Calculated properties

rev-vdW-DF2 run on SeTe3VW in P3m1 finished: calculated density = 8.029 g/cc, mean nearest-neighbour (NN) spacing = 2.652 Å, length of lattice vector a = 3.496 Å, c-axis length = 13.61 Å, average of the 6 shortest interatomic distances from the V site = 2.610 Å
PBE run on Hg5Se2Te3 in Cm finished: calculated density = 7.464 g/cc, mean nearest-neighbour (NN) spacing = 2.768 Å, length of lattice vector a = 15.25 Å, b-axis lattice constant = 4.608 Å, c-axis length = 11.26 Å, ∠(a, c) of the conventional cell = 119.7 degrees
PBEsol run on Hg2MgSe6Zn3 in Cm finished: calculated density = 6.060 g/cc, mean nearest-neighbour (NN) spacing = 2.492 Å, length of lattice vector a = 13.72 Å, b-axis lattice constant = 12.38 Å, c-axis length = 7.177 Å, ∠(a, c) of the conventional cell = 99.83 degrees
PBEsol run on C4Si3Ti in P3m1 finished: calculated density = 3.398 g/cc, mean nearest-neighbour (NN) spacing = 1.908 Å, length of lattice vector a = 3.127 Å, c-axis length = 10.40 Å, average of the 4 shortest interatomic distances from the Ti site = 2.002 Å
PBE run on O5Sn3Zn2 in R-3m finished: calculated density = 6.803 g/cc, mean nearest-neighbour (NN) spacing = 2.347 Å, length of lattice vector a = 3.326 Å, c-axis length = 43.34 Å, average of the 6 shortest interatomic distances from the Sn site = 2.533 Å
PBE+D3(BJ) run on NbSnSe4 in P-3m1 finished: calculated density = 6.310 g/cc, mean nearest-neighbour (NN) spacing = 2.659 Å, length of lattice vector a = 3.647 Å, c-axis length = 12.05 Å, average of the 6 shortest interatomic distances from the Nb site = 2.636 Å
PBE run on MoN2W in P-3m1 finished: calculated density = 12.61 g/cc, mean nearest-neighbour (NN) spacing = 2.176 Å, length of lattice vector a = 2.856 Å, c-axis length = 22.95 Å
rev-vdW-DF2 run on O5Pb2Sb2 in P-3m1 finished: calculated density = 8.182 g/cc, mean nearest-neighbour (NN) spacing = 2.421 Å, length of lattice vector a = 3.589 Å, c-axis length = 13.43 Å, average of the 6 shortest interatomic distances from the Pb site = 2.586 Å